Within r2SCAN, an O dangling bond (backed by one Si) with added F near the interface of SiO2 on the polar faces of 4H-SiC (3.3 Å into the amorphous SiO2 from interface 1, the Si face, (0001), of 4H-SiC against SiO2) (remark: one site in one model; a lower structure may be missing; the passivant doesn't stay bonded at the defect; the defect moves or rebonds away from this site; its depth differs with its charge; the same calculation in HSE06 missed its lab check) is found to have a thermodynamic charge-state transition energy (-1/-2) measured from the valence band top of 4H-SiC of 2.54 eV.
The Be-H pair (Be_{Ga}–H_{i}) in β-Ga2O3 (space group C2/m) (most stable configuration of each charge state) was studied in HSE06 (remark: the supercell may bias an open shell's anisotropy; not checked against measurements), where its lowest principal value of the defect elastic dipole, q = +1, Fermi energy at the valence-band maximum (expansion positive) equals -10.3 eV, its median eigenvalue of Pij for q = +1 and EF = Ev (positive = lattice expansion) equals -5.8 eV and its highest principal component of the elastic dipole tensor, P_max (charge state +1, Fermi level at the valence band maximum, positive for expansion of the host) equals -0.1 eV.
A Ta atom (bonded to 5 O at 1.83 to 2.14 Å; 2.4 Å from the defect's centre; 3.3 Å into the amorphous Ta2O5 from the electrode's outer plane) at an O vacancy (1.9 Å into the amorphous Ta2O5 from the electrode's outer plane) in a stack of amorphous Ta2O5 film with TiN(001) top and bottom electrodes and 5.2 × 10¹⁴ cm⁻² of extra oxygen was studied in r²SCAN ΔSCF (remark: atoms' shifts narrowly missed their lab check; one small model of the interface; a lower structure may be missing; a final state screened by an electron from the metal, up to 1 eV under the poorly screened one; the shift's zero is unsure by a few tenths of an eV), where its Ta 4f XPS chemical shift from the mean binding energy 3–5.5 Å from the metal electrode in defect-free amorphous Ta2O5 equals -0.29 eV.
Within HSE06, the C-S pair (C_{O}–S_{O}) in monoclinic HfO2 (charge +1, spin 1/2, on the O site with 3 Hf at a mean 2.08 Å and the O site with 3 Hf at a mean 2.08 Å, about C1 symmetry, nucleus: O with 3 Hf at 2.04 to 2.16 Å, 3.93 Å from the atom with the most spin) is found to have an a_iso(¹⁷O) of -5.92 MHz, a uniaxial hyperfine constant b of the oxygen-17 nucleus (A∥ = a + 2b) of -3.32 MHz, a nuclear quadrupole coupling constant of ¹⁷O of 1.13 MHz, an asymmetry parameter η of 0.65, a net spin within the atom's Voronoi cell of 0.021 electrons and a s contribution to the site's PAW-sphere spin magnetisation of 0.001 electrons.
The Hf-Ti pair (Hf_{Al}–Ti_{Al}) in AlN (charge 0, spin 1, about C1 symmetry, nucleus: Hf with 4 N at 2.02 to 2.09 Å, part of the defect, 2.91 Å from the atom with the most spin) was studied in PBEsol on HSE06 geometries (remark: hardly checked against measurements for such a metal; the isotropic part lacks core polarization), where its A_iso(¹⁷⁷Hf) equals 18.1 MHz and its dipolar ¹⁷⁷Hf hyperfine coupling constant T (A∥ = a_iso + 2T) equals 10.4 MHz.
one Y atom on free-standing monolayer 1T-PtS2 with two S vacancies, one in each face and as close as they can be was studied in HSE06+rVV10 on r²SCAN+rVV10 geometries (remark: the same calculation in r2SCAN+rVV10 missed its lab check; the empty opening is metastable; a lower state that displaces an atom of the sheet isn't counted), where its E_bind at the most favourable binding site, free-atom reference, positive when bound equals 7.54 eV and its ΔE at the most stable site, relative to an adatom on the defect-free sheet equals -2.55 eV.
Cu replacing Al in Al2Pt (space group Fm-3m) was studied in RPBE on r²SCAN geometries (remark: not checked against measurements), where its Cu impurity formation energy, referenced to bulk Cu and bulk Al equals 1.25 eV.
Within HSE06, the C-C pair (C_{O}–C_{O}) in α-Al2O3 (charge -1, spin 1/2, about C1 symmetry, nucleus: C with 1 C at 1.59 Å and 3 Al at 1.94 to 1.99 Å, part of the defect and with the most spin) is found to have a ¹³C isotropic hyperfine parameter a_iso of 50.7 MHz, a b(¹³C) (where A∥ = a + 2b) of 49.6 MHz, a net spin within the atom's Voronoi cell of 0.523 electrons, a s contribution to the site's PAW-sphere spin magnetisation of 0.016 electrons and a Np↑ − Np↓ in the atom's PAW sphere of 0.271 electrons.
An N atom (in C2H5N; bonded to 2 C, and to 2 Ir of the surface) of the adsorbed product of the step NMe2* → MeN=CH2* + H* (earlier: NMe2 is adsorbed alone) on bare Ir(111) (coverage 0.98 per nm²) was studied in PBEsol ΔSCF on r²SCAN+rVV10 geometries (remark: its lab check passed, but had no case like this; the product may have lower forms), where its binding energy of the N 1s photoemission line (zero at the Fermi level, calibrated using one measured line) equals 398.79 eV.
The band of the bend of GaH bonded to three N (mixed with the antisymmetric Ga-N stretch of NH bonded to three Ga; skeletal bend at NH bonded to three Ga; one mode per cell) at the reacting site before the step H* + H* → H2(g) (at two bonded surface atoms (Ga-H and N-H)) on otherwise clean GaN(10-10) (1.3 nm² cell) was studied in r²SCAN+rVV10 (remark: not checked against measurements), where its integrated IR absorption intensity per cell, polarised along the surface normal equals 5.9 km/mol.
an adatom of sulfur on the NiSi2(111) surface terminated by silicon atoms (sulfur coverage of 2.0 nm⁻², most stable position) was studied in rev-vdW-DF2, where its lowest of the three vibrational frequencies of S (host atoms fixed) equals 114 cm⁻¹, its ν_mid(S) (middle of 3 modes, fixed host) equals 139 cm⁻¹ and its highest of the three S normal-mode frequencies in a rigid host equals 297 cm⁻¹.
Within HSE06 on r²SCAN geometries, Zn2SnO4 (P4122) doped with 3.1×10^21 cm^-3 F on O sites (6.25% substitution) (neutral periodic dopants (3 Zn, 1 Sn neighbours), undoped r2SCAN lattice, 1 site symmetry, no spin-orbit) (remark: not checked against measurements; another form is close in energy, and other methods may prefer it) is found to have a number of free electrons per dopant atom of 1.
subsurface interstitial O under the Ru(10-11) surface (the most weakly bound atom of an adsorbed layer of 4.5 O atoms/nm² (3 per cell), with the others left on the surface, most stable site up to 2.15 Å deep) was studied in BEEF-vdW on rescaled rev-vdW-DF2 geometries (remark: the same calculation in rev-vdW-DF2 missed its lab check on pure metals), where its E_rel with respect to O_ads equals 2.66 eV.
A Ga atom (neighbours O at 1.87, 1.88 and 1.90 Å; nearest metal Ga at 2.86 Å; 1.7 Å from the defect) with the most spin in its sphere at an O vacancy with one H 2.9 Å away (charge 0; as H on metal; the missing O was bonded to 3 Ga; the metals nearest to the vacant site are Ga at 1.7 Å, Ga at 1.8 Å, Ga at 2.2 Å, Ga at 3.4 Å and Ga at 3.4 Å) in gallium zinc oxide (amorphous, 5 Ga per 1 Zn) was studied in LAK on r²SCAN geometries (remark: a learned potential made the glass; this form is never the stable one in HSE06), where its atomic s spin population ρs in the PAW sphere equals 0.123 electrons, its np↑ − np↓ within the atomic PAW sphere equals 0.108 electrons and its d-projected spin population within the atomic PAW sphere equals 0.010 electrons.
Within a mean-field microkinetic model on rev-vdW-DF2 (worse than guessing on published processes), thermal ALD of TiSi2 on Si/Ti-terminated C54-TiSi2(131) (axes a < b < c) from Ti(N(CH3)2)2Cl2, then SiH3Cl (doses: 10 Pa for 2 s then 100 Pa for 10 s, with 5 s purges) (remark: this model missed its lab check; growth from the precursor alone may be false; the model has no sink for the precursor's carbon, so any that stays limits growth; saturation is unsure, as dense layers rebuild the surface; no growth of TiSi2, with solid SiC favoured; that may be false, as this functional puts deposition too far uphill) is found to have a net growth per cycle (GPC) of Si at 100 °C of 0.00 atoms/nm², a net growth per cycle (GPC) of Ti at 100 °C of 0.00 atoms/nm², a net growth per cycle (GPC) of Si at 200 °C of 0.00 atoms/nm², a net growth per cycle (GPC) of Ti at 200 °C of 0.00 atoms/nm², a net growth per cycle (GPC) of Si at 300 °C of 0.031 atoms/nm² and a net growth per cycle (GPC) of Ti at 300 °C of 0.016 atoms/nm².
grain boundary diffusion of Bi along the Σ5 (310)[001] symmetric tilt grain boundary in fcc Cu was studied in RPBE (remark: the same calculation in r2SCAN missed its lab check), where its interstitial or interstitialcy Bi defect energy, with the most stable Bi state there as zero equals 0.32 eV.
The reaction Y* + 3 F* + PMe3(g) → Y vacancy + YF3(PMe3)(g) at a top Y atom (originally bonded to 3 O and 3 F) on bixbyite-structure Y2O3(111) fluorinated to 3.1 F per nm² (1.94 nm^2 surface supercell) was studied in r²SCAN+rVV10 (remark: not checked against measurements), where its net reaction energy per atom removed equals 7.49 eV.
V_O near the interface of amorphous HfO2 deposited on monolayer WSe2 (6.3 Å into the amorphous HfO2 from interface 1, total charge 0, reaction: among the atoms of the O vacancy + H2, a step that breaks Hf-O, Hf-O, Hf-O and Hf-H and forms Hf-H and Hf-O) was studied in HSE06+D3(BJ) (remark: one path at one site in one model; not checked against measurements), where its EFS relative to neutral site + H2(g) equals -1.39 eV.
the reaction MoH2Cp2* → MoH2(cyclo[CCHCHCHCH])(Cp)* + H* on Mo(110) precovered with 11.4 O per nm² (cell cross-section 1.75 nm^2) was studied in optB88-vdW//rev-vdW-DF2 (remark: the same calculation in rev-vdW-DF2 missed its lab check on clean surfaces' barriers; the layer has a lower arrangement that the search missed; the barrier may be far too high, as the path may not begin at the reactant's lowest pose), where its transition-state energy relative to the gas-phase reactant equals -1.18 eV.
a substrate-free ZrO2 film 6 cation layers thick, cut parallel to the (100) plane of the cubic Fm-3m crystal (H2O coverage of 1 per 26 Å² on each side) was studied in PBEsol on r²SCAN+rVV10 geometries (remark: not checked against measurements), where its energy of the parent bulk crystal relative to the bulk monoclinic (P21/c) phase equals 143.3 meV per cation.
Within HSE06-D3(BJ), the band of the symmetric C-H stretch of CH3 bonded to Si (3 modes per cell) at the reacting site after the step O-H* + SiMe3(NMe2) → O-SiMe3* + HNMe2 on (101) surface of α-cristobalite SiO2 with 4.9 Q³ silanols/nm² (supercell cross-section 1.6 nm²) (remark: not checked against measurements; the product may have lower forms) is found to have an integrated IR absorption intensity per cell, polarised along the surface normal of 1.5 km/mol.
Within r²SCAN with semicore states, a Ga atom (bonded to 4 O at 1.83 to 1.88 Å) (the highest in coupling of 3 such) in amorphous Ga-Zn oxide (Ga:Zn = 1:1) (defect-free, quenched sample 6) (remark: such values missed their lab check; a learned potential made the glass) is found to have a nuclear quadrupole coupling constant C_Q of ⁷¹Ga of 11.2 MHz.
Within r²SCAN+rVV10 on rescaled rev-vdW-DF2 geometries, subsurface interstitial N under the Si-terminated ZrSi2(021) surface (axes c < a < b, the most weakly bound atom of an adsorbed layer of 9.8 N atoms/nm² (6 per cell), with the others left on the surface, most stable site 2.58 to 5.16 Å deep) (remark: the same calculation in rev-vdW-DF2 missed its lab check on pure metals; the layer reconstructs the surface, and other reconstructions may be lower) is found to have an E_rel with respect to N_ads of 2.06 eV.
Rh replacing Ta in NTa (space group P-6m2) was studied in r2SCAN, where its Bader charge on Rh equals 0.03 e, its Rh magnetic moment equals 0 μ_B, its trace of the relaxation volume tensor equals 0.4 Å^3, its minimum Rh-N distance equals 2.16 Å and its minimum Rh-Ta distance equals 2.58 Å.
Within r2SCAN, an In atom (with a share of the trapped electrons; neighbours O at 2.12, 2.16 and 2.25 Å; nearest metal Zn at 2.80 Å; 1.58 Å from the defect) at an O vacancy with one H 2.2 Å away (charge -1; as H on metal; the missing O was bonded to 2 In and 1 Zn; the metals nearest to the vacant site are In at 1.6 Å, Zn at 1.7 Å, In at 2.4 Å, Ga at 3.3 Å and In at 3.5 Å) in amorphous In-Ga-Zn-O (In:Ga:Zn = 3:1:1) (remark: not checked against measurements; a learned potential made the glass; it may ionize in a larger cell; metals trap two of the electrons, and in HSE06 such forms are almost never as stable as charge +1; without the cell's charged background, about 0.2 eV higher per unit of positive charge; with the core hole its sign may differ) is found to have an In 1s XPS binding energy shift (initial-state approximation) referenced to the mean of all In sites in the defect-free film of 0.18 eV and a ΔEB(In 1s, initial state) with respect to the same site in the defect-free cell of 0.56 eV.
Within LAK on r²SCAN geometries, InAs (F-43m) with Sn replacing 3.12% of the As atoms (5.6×10²⁰ cm⁻³) (neutral dopants in a periodic supercell, lattice constants fixed at the undoped r2SCAN+rVV10 values, without SOC) (remark: not checked against measurements) is found to have an EV − EF of 0.135 eV and a CBM position above EF of 0.594 eV.
Within HSE06, the Zn interstitial in Ge (at the measured lattice, charge +1, spin 1/2, about Td symmetry, nucleus: Ge with 4 Ge at 2.44 to 2.45 Å, 8.5 Å from the atom with the most spin, mean of 12 alike) (remark: probably depends on the cell's size) is found to have a net spin within the atom's Voronoi cell of 0.003 electrons.
Within r2SCAN, mode I cleavage on (01-12) in Sc (space group P63/mmc) (cleaved between atomic layers spaced 1.29 Å apart) (remark: a lower, probably false magnetic state was set aside) is found to have an areal density of broken bonds of 38.7 per nm² and a longitudinal elastic constant normal to the plane of 87 GPa.
The reaction Hf(C2H5)3* + F* + Zn(C2H5)2(g) → Hf(C2H5)4* + ZnF(C2H5)(g) at a top Hf atom (originally bonded to 6 F) on HfF4(-111) slab (1.78 nm^2 surface supercell) was studied in rev-vdW-DF2//r²SCAN+rVV10 (remark: not checked against measurements), where its ΔE_uptake of the ligand equals 1.71 eV.
Within optB88-vdW//rev-vdW-DF2, the reaction Al(iPr-amd)(CH3)2* → Al(iPr-amd)(CH3)* + CH3* on Al/Cu-terminated θ-CuAl2(101) (iPr-amd: N,N'-diisopropylacetamidinate) (remark: the same calculation in rev-vdW-DF2 missed its lab check; an earlier saddle may be higher; no saddle was found on the path) is found to have a barrier along the proposed path, relative to the adsorbed reactant of 0.34 eV and an apparent barrier along the proposed path, referenced to the gas-phase reactant of -0.81 eV.
A Cl atom (in Cl2OW; bonded to W) of reacted WOCl4 (split into Cl2OW (on Rh) and 2 × Cl (on Rh)) on adsorbate-free Rh(111) (adsorption density 1.01 nm⁻²) was studied in r²SCAN+rVV10 (remark: other products may be lower), where its r(Cl-W) equals 2.27 Å and its z coordinate relative to the highest non-hydrogen atom of the slab without adsorbate equals 3.8 Å.
Within PBEsol on HSE06 geometries, Cd replacing Si in 4H-CSi (4H polytype, charge 0, spin 1, on the hexagonal site of Si, about Cs symmetry, nucleus: Si with 4 C at 1.85 to 1.89 Å, 1.85 Å from the atom with the most spin, mean of 2 alike) is found to have a net spin within the atom's Voronoi cell of 0.014 electrons.